Simulation summary

An ultrathin sheet of MoTe$_{4}$Ti was studied in DFT-PBEsol (remark: doubtful), where its work function Φ equals 5.01 eV. An ultrathin sheet of Al$_{2}$Se$_{2}$Te was studied in DFT (LDA) (remark: doubtful), where its work function Φ equals 5.19 eV. Within DFT-PBEsol, an ultrathin sheet of BaCSSi (remark: doubtful) is found to have a work function Φ of 5.09 eV. Within DFT-PBEsol, an ultrathin sheet of AsCrS$_{4}$ (in-plane ε$_{xx}$ = ε$_{yy}$ = +0.75%) (remark: not the ground state) is found to have a work function Φ of 5.76 eV. Within DFT-PBE, an ultrathin sheet of ordered Hf$_{0.5}$Zr$_{0.5}$NbSe$_{4}$ is found to have a work function Φ of 5.02 eV. Within DFT (LDA), an ultrathin sheet of Te$_{2}$Zr (constrained to the TiTe$_{2}$ lattice) is found to have a work function Φ of 4.79 eV. A sheet of NbSnSe4 was studied in WC (remark: doubtful), where its work function Φ equals 5.34 eV. Within DFT-PBEsol, a sheet of ZrSnSe4 (+0.8% biaxial strain in its plane) is found to have a work function Φ of 5.79 eV. A sheet of CuO (on the lattice of SnO) was studied in DFT-PBE, where its work function Φ equals 4.91 eV. An ultrathin sheet of MoSe$_{4}$Ti (constrained to the WMoSe$_{4}$ lattice) was studied in DFT (LDA), where its work function Φ equals 5.69 eV. Within DFT-PBEsol, an ultrathin sheet of S$_{3}$Se$_{3}$Sn$_{2}$Ti (remark: doubtful) is found to have a work function Φ of 5.79 eV. Within DFT-PBE, an ultrathin sheet of HfTe$_{2}$ is found to have a work function Φ of 4.74 eV.